## free-standing h-BN monolayer with one B vacancy, the 3 atoms bordering it swapped for O, plus one Ni adatom
r²SCAN+rVV10 results
remark: not checked against measurements; an electronic state is unsure; assumes that the spin changes freely
permeation barrier across the sheet, referenced to the landing site: 1.30 eV

## one Sr atom on free-standing pristine monolayer GaS
HSE06+rVV10 on r²SCAN+rVV10 geometries results
remark: not checked against measurements; a trap on the path costs more to leave
permeation barrier across the sheet, referenced to the landing site: 3.01 eV

## Ca single atom on freestanding 1H-MoS2 (monolayer) with a 21.8° tilt grain boundary of 5-7 dislocation cores and S-S bonds
HSE06+rVV10 on r²SCAN+rVV10 geometries results
remark: not checked against measurements
permeation barrier across the sheet, referenced to the landing site: 2.70 eV

## one Ag atom on suspended single-layer 1H-WSe2 with a vacancy cluster of one W plus its six nearest-neighbour Se atoms
r²SCAN+rVV10 results
remark: not checked against measurements; the empty opening is metastable; the atom falls into the opening, which then holds it; leaving the opening costs more
permeation barrier across the sheet, referenced to the landing site: 0.00 eV